First-principles data

LiNi2Si (Fm-3m) (element: Ni) was studied in r2SCAN, harmonic, where its 1D u_rms(Ni) at 298 K (r2SCAN) equals 0.073 Å.
LuNiGa4 (Cmcm) (element: Ni) was studied in r2SCAN, harmonic, where its 1D u_rms(Ni) at 298 K (r2SCAN) equals 0.081 Å.